non-crystalline In2O3, In atom (bonded to 5 O; to 4 O without the defect; 3.61 Å from the defect) at interstitial H (charge -1; as a hydroxyl; nearest metals In at 2.6 Å, In at 2.7 Å, In at 2.8 Å, In at 3.5 Å and In at 3.6 Å)
functional: LAK on r2SCAN geometries
remark: such values missed their lab check, which had only other elements; a learned potential made the glass; the structure isn't a minimum in HSE06; it may ionize in a larger cell; metals trap two of the electrons, and in HSE06 such forms are almost never as stable as charge +1; includes a lasting rearrangement of the glass
quadrupole coupling C_Q of ¹¹⁵In: -200 MHz

(101)-oriented alpha-cristobalite SiO2 with 4.9 Q3 Si-OH surface sites per nm², band of the bend of OH bonded to Si (mixed with the Si-O stretch of OH bonded to Si; motion of the slab's own bonds; 3 modes per cell) at the reacting site before the step O-H* + Si(nPr)(OMe)3 → O-Si(OMe)3* + C3H8, slab model with a cell area of 1.6 nm²
functional: rev-vdW-DF2
remark: not checked against measurements
infrared intensity (per cell, field normal to the surface): 33 km/mol

amorphous gallium-zinc oxide (1:2 Ga:Zn), Zn atom (with a share of the trapped electrons; neighbours O at 2.08 and 2.21 Å; H at 1.69 Å; nearest metal Ga at 2.52 Å; 1.36 Å from the defect) at an O vacancy holding one H (charge -1; as H on metal; the missing O was bonded to 1 Ga and 2 Zn; nearest metals Zn at 1.4 Å, Ga at 1.6 Å, Zn at 2.3 Å, Zn at 3.2 Å and Zn at 3.3 Å)
functional: LAK on r2SCAN geometries
remark: such values missed their lab check; a learned potential made the glass; metals trap two of the electrons, and in HSE06 such forms are almost never as stable as charge +1
quadrupole coupling C_Q of ⁶⁷Zn: 25.3 MHz
field-gradient asymmetry η: 0.71

gas-phase reaction GeH(OCH3)3 + CH3OH → Ge(OCH3)4 + H2
functional: ωB97X-D3(BJ)
Ge-O distance (new bond in the first product): 1.75 Å
Ge-O Mayer bond order (new bond in the first product): 1.08
Hirshfeld charge on the Ge in the first product: 0.64 e
H-H distance (new bond in the second product): 0.76 Å
H-H Mayer bond order (new bond in the second product): 1.00

antipolar o-ZrO2 (Pbca) with 6.25% Pr cation substitution compensated by 1.56% vacancies on the O sublattice, σ = 0, single SQS configuration, Zr30Pr2O63
functional: r²SCAN
remark: not checked against measurements; 4f levels left out
computed band gap (counting any defect levels): 3.94 eV

wurtzite GaN (P63mc), interstitial Fe, net spin 4 μB at charge +2 and 3 μB at charge +1
functional: HISS
remark: such barriers missed their lab check, and real ones can be far lower
classical capture barrier from the configuration-coordinate curves (electron capture at charge +2): 0.52 eV
Marcus capture barrier (electron capture at charge +2): 0.50 eV
Marcus capture barrier (hole capture at charge +1): 0.71 eV

amorphous Al2O3 surface at a coverage of 7.2 OH per nm², Si atom (in SiH3; bonded to 3 H, and to O of the surface) of the adsorbed product of the step O-H* + SiH3(NiPr2) → O-SiH3* + HNiPr2, surface concentration Γ = 0.90 nm⁻²
functional: r2SCAN on r2SCAN+rVV10 geometries
remark: one small patch, and a learned potential made the glass; the surface is metastable, as it has a lower form; the product may have lower forms
Bader charge of Si (ground state): 2.79 e
Bader charge of Si (with the core hole, counting its charge): 2.18 e
adsorbate's gain of Bader electrons with the core hole (which overstates the charge transfer): 0.28

the reaction Co(Me-amd)2* → Co(CH3NC(CH2)NCH3)(Me-amd)* + H* on Si-terminated CoSi2(111) precovered with 8.1 H per nm², 1.49 nm² cell, Me-amd: N,N'-dimethylacetamidinate
functional: harmonic transition-state theory on optB88-vdW//rev-vdW-DF2
remark: the same calculation in rev-vdW-DF2 missed its lab check on clean surfaces' barriers; the layer has a lower arrangement that the search missed; may be too fast, as any rise to the separated fragments isn't counted
log10 of the reaction probability per collision from the gas (300 °C, if the layer doesn't block it): 0.0

free-standing ZrO2 slab (parent phase: polar orthorhombic Pca21, orientation: (111), cation layers: 6), polar axis along c, 1×2 supercell (92 Å²) with 2 OH⁻ adsorbed on the positive surface and 2 H⁺ on the negative, 1 Si substituting for Zr in the positive surface's outermost cation layer
functional: LDA on r2SCAN+rVV10 geometries
remark: not checked against measurements; includes a lasting rearrangement of the host; sensitive to the arrangement of H
change on doping in the vacuum-level step (polarization's positive face minus polarization's negative face): -0.14 eV

an O vacancy with added H and F near the interface of Al2O3 on GaN(0001), 0.8 Å into the amorphous Al2O3 from interface 1, the Ga face, (0001), of GaN against Al2O3
functional: r²SCAN
remark: one site in one model; not checked against measurements
binding energy (positive if bound) relative to a free H atom and a free F atom (charge 0 before and after): 8.00 eV
binding energy (positive if bound) relative to a free H atom and a free F atom (Fermi level at the CBM of GaN): 8.00 eV

amorphous In-Zn oxide (In:Zn = 5:1), In atom (with a share of the trapped electrons; neighbours O at 2.13, 2.22, 2.25 and 2.27 Å; nearest metal In at 3.02 Å; 1.81 Å from the defect) at an O vacancy (charge 0; the missing O was bonded to 3 In; nearest metals In at 1.8 Å, In at 1.9 Å, In at 2.2 Å, Zn at 3.4 Å and Zn at 3.5 Å)
functional: r²SCAN
remark: such values missed their lab check, which had only other elements; a learned potential made the glass; it may ionize in a larger cell; includes a lasting rearrangement of the glass
quadrupole coupling C_Q of ¹¹⁵In: -147 MHz
field-gradient asymmetry η: 0.38

reaction Sc(MeCp)3(g) + SiH2Cl2(g) → ScSi(s) + 3 cyclo[C(CH2)CHCHCHCH](g) + 3/2 H2(g) + 2 HCl(g)
functional: CCSD(T) with measured sublimation enthalpies and rev-vdW-DF2's formation energy of the solid
reaction enthalpy at 298 K: 6.83 eV

P21/c monoclinic phase of HfO2 with Ca dopants on 3.12% of cation sites and W co-dopants on 3.12%, σ = 0, single SQS configuration, Hf30CaWO64
functional: r2SCAN+rVV10
effective coordination number of Ca: 6.7
mean bond length of Ca: 2.279 Å
effective coordination number of Hf: 6.7
mean bond length of Hf: 2.124 Å
effective coordination number of W: 6.3
mean bond length of W: 1.973 Å

orthorhombic HfO2 (Pca21), Sr replacing Hf neighboring the O vacancy, charge +1, spin 1/2, on the O site with 3 Hf at a mean 2.10 Å, about C1 symmetry, nucleus: Hf with 7 O at 2.05 to 2.26 Å, 2.08 Å from the atom with the most spin
functional: PBEsol on HSE06 geometries
remark: this charge is never the stable one; the electron may be partly the host's own
net spin on the atom (in its Voronoi cell): -0.009 electrons

hexagonal Al3Ir (P63/mmc), isolated [10-10] wire in vacuum, 0.56 nm in diameter,, 12 atoms per unit cell, composition Al9Ir3, T = 300 K, transport along the wire axis
functional: PBEsol + non-self-consistent spin-orbit coupling on rescaled r2SCAN geometries
remark: not checked against measurements; partly reconstructed from the ideal cut
ballistic conductance (Fermi level shifted by -0.2 eV): 1.00 G₀
ballistic conductance (Fermi level shifted by -0.1 eV): 0.941 G₀
ballistic conductance (Fermi level shifted by +0.1 eV): 0.882 G₀
ballistic conductance (Fermi level shifted by +0.2 eV): 0.524 G₀

a 5-atom Ti cluster on Rh(111), unreacted with the surface
functional: GGA-PBEsol
remark: the same calculation in r2SCAN+rVV10 missed its lab check; a larger cell may hold a lower, longer shape
energy of the heaped or upright form less the flat-lying form: 2.80 eV